compound, symmetry, theory, result
Ge2OSr2Y2, I4/mmm, r2SCAN, average Bader volume per Sr atom 21.9 Å3; average Bader volume per Y atom 15.7 Å3; average Bader volume per Ge atom 44.4 Å3; average Bader volume per O atom 14.3 Å3
CuO6WZn2, P1, r2SCAN+U, average Bader volume per Cu atom 9.8 Å3; average Bader volume per Zn atom 9.5 Å3; average Bader volume per W atom 8.6 Å3; average Bader volume per O atom 12.0 Å3
CsMgPuSe3, Cmcm, r2SCAN+rVV10, average Bader volume per Cs atom 39.3 Å3; average Bader volume per Mg atom 6.5 Å3; average Bader volume per Pu atom 21.7 Å3; average Bader volume per Se atom 41.7 Å3
CNi6Sc2, P4/mmm, r2SCAN, average Bader volume per Sc atom 9.7 Å3; average Bader volume per Ni atom 13.1 Å3; average Bader volume per C atom 8.3 Å3
SmCuSi, P63/mmc, r2SCAN, average Bader volume per Sm atom 18.6 Å3; average Bader volume per Cu atom 17.1 Å3; average Bader volume per Si atom 23.0 Å3
Ba4Nb25O40, P2/m, r2SCAN, average Bader volume per Ba atom 22.2 Å3; average Bader volume per Nb atom 11.9 Å3; average Bader volume per O atom 12.7 Å3
Cs4GeSiS6, Cm, r2SCAN+rVV10, average Bader volume per Cs atom 38.8 Å3; average Bader volume per Ge atom 13.3 Å3; average Bader volume per Si atom 6.1 Å3; average Bader volume per S atom 36.4 Å3
GeSb2Sc6Te3, C2/m, r2SCAN, average Bader volume per Sc atom 12.3 Å3; average Bader volume per Ge atom 33.3 Å3; average Bader volume per Sb atom 37.8 Å3; average Bader volume per Te atom 38.5 Å3
HfV2Ni4As4, Pm, r2SCAN, average Bader volume per Hf atom 13.0 Å3; average Bader volume per V atom 10.7 Å3; average Bader volume per Ni atom 12.4 Å3; average Bader volume per As atom 19.1 Å3
NbTe4Zr, P2/m, r2SCAN+rVV10, average Bader volume per Zr atom 14.8 Å3; average Bader volume per Nb atom 15.9 Å3; average Bader volume per Te atom 35.3 Å3
Ca2GaSn2, C2/m, r2SCAN, average Bader volume per Ca atom 15.8 Å3; average Bader volume per Ga atom 25.3 Å3; average Bader volume per Sn atom 39.0 Å3
HfO6PtSr2, P21/c, r2SCAN, average Bader volume per Sr atom 15.9 Å3; average Bader volume per Pt atom 12.0 Å3; average Bader volume per Hf atom 9.6 Å3; average Bader volume per O atom 12.7 Å3
Cu2KNbSe4, Ama2, r2SCAN+rVV10, average Bader volume per K atom 23.2 Å3; average Bader volume per Cu atom 14.5 Å3; average Bader volume per Nb atom 14.8 Å3; average Bader volume per Se atom 33.7 Å3
ZrPtSi, Pnma, r2SCAN, average Bader volume per Zr atom 13.5 Å3; average Bader volume per Pt atom 21.2 Å3; average Bader volume per Si atom 14.4 Å3
La5Pd5Cu2, C2/m, r2SCAN, average Bader volume per La atom 22.8 Å3; average Bader volume per Pd atom 26.4 Å3; average Bader volume per Cu atom 17.9 Å3
AgAu3Ga4Sr2, P-4m2, r2SCAN, average Bader volume per Sr atom 19.0 Å3; average Bader volume per Ag atom 22.2 Å3; average Bader volume per Au atom 27.8 Å3; average Bader volume per Ga atom 17.6 Å3
Y8Cu, P-62m, r2SCAN, average Bader volume per Y atom 30.1 Å3; average Bader volume per Cu atom 34.0 Å3
Pb2SiO4 (lead orthosilicate), P-1, r2SCAN, average Bader volume per Pb atom 24.0 Å3; average Bader volume per Si atom 2.8 Å3; average Bader volume per O atom 15.5 Å3
CoRbTe3Ti, P21/m, r2SCAN+rVV10, average Bader volume per Rb atom 28.8 Å3; average Bader volume per Co atom 14.9 Å3; average Bader volume per Ti atom 11.0 Å3; average Bader volume per Te atom 40.0 Å3
Ti3Ru4Ga, R-3m, r2SCAN, average Bader volume per Ti atom 9.0 Å3; average Bader volume per Ru atom 18.5 Å3; average Bader volume per Ga atom 12.2 Å3
AlGeRu2, Fm-3m, r2SCAN, average Bader volume per Ru atom 18.1 Å3; average Bader volume per Al atom 4.8 Å3; average Bader volume per Ge atom 12.2 Å3
Ge(SO4)2 (germanium(IV) sulfate), C2/c, r2SCAN+rVV10, average Bader volume per Ge atom 6.2 Å3; average Bader volume per S atom 3.7 Å3; average Bader volume per O atom 15.4 Å3
Al4LaNi2Y, Amm2, r2SCAN, average Bader volume per La atom 22.8 Å3; average Bader volume per Y atom 17.1 Å3; average Bader volume per Ni atom 26.8 Å3; average Bader volume per Al atom 14.3 Å3
O9S2W, P21/c, r2SCAN+rVV10, average Bader volume per W atom 8.9 Å3; average Bader volume per S atom 3.7 Å3; average Bader volume per O atom 15.7 Å3